compound; system; functional; remark; result
extra O atom at an interstitial site near the amorphous Al2O3/amorphous InGaZnO4 interface; interface 2, 1.5 Å into a-InGaZnO4, bonds to 1 Al + 1 O (q = 0) and to 1 Al + 2 In (q = -2); HSE06; one site in one model; "net spin magnetic moment in charge state 0 0.00 Bohr magnetons; length of the shortest bond formed by the O atom, with O, in the 0 charge state 1.476 Å; intrinsic atomic orbital charge, O atom, q = 0 -0.50 e"
an O vacancy near the interface of amorphous SiO2 on β-Ga2O3(-201); 2.9 Å into the β-Ga2O3 from interface 1, at a site bonded to 4 Ga; HSE06; one site in one model; "net spin magnetic moment in charge state 0 0.00 Bohr magnetons; R_min(Ga-Ga) across the vacancy (charge 0) 2.56 Å"
interstitial O near the Al2O3/GaN(0001) interface; interface 2: N-polar GaN (000-1) vs. amorphous Al2O3, site 2.9 Å inside the Al2O3, bonded to 2 Al + 1 O when charged 0, to 4 Al when charged -2; HSE06; "one site in one model; its depth differs with its charge"; "net spin magnetic moment in charge state -1 1 Bohr magnetons; nearest-neighbor distance of the O atom, to Al, charge state -1 1.904 Å; intrinsic atomic orbital charge, O atom, q = -1 -0.52 e; maximum Hirshfeld spin moment on a single atom (O), charge state -1 0.69 Bohr magnetons"